Calculated properties

formula; case; method; remark; defect formation energy for electrons exchanged with the electrode Fermi level, with respect to N2 molecules [eV]
an N vacancy in a stack of monoclinic ZrO2(010) between TiN(001) electrodes with 5.5 more O per nm²; 4.3 Å inside the electrode from interface 1, at a site bonded to 6 Ti, 9.2×10¹³ per cm²; DFT-r2SCAN; "one site in one model; not checked against measurements"; 3.20